Calculated properties

| compound | space group | method | computed energy band gap [eV] |
|---|---|---|---|
| ordered In0.25Al0.75Se | P6_3mc | DFT-LDA | 1.0 |